With HSE06 ΔSCF on r2SCAN geometries, we obtain for a B–B defect pair (B(N)–B(N)) in hexagonal BN (at the measured lattice, charge -2, atom: B with 4 B at 1.58 to 1.90 Å, part of the defect) (remark: such values missed their lab check, which had only other elements) a B 1s XPS chemical shift relative to the defect-free host of -7.10 eV.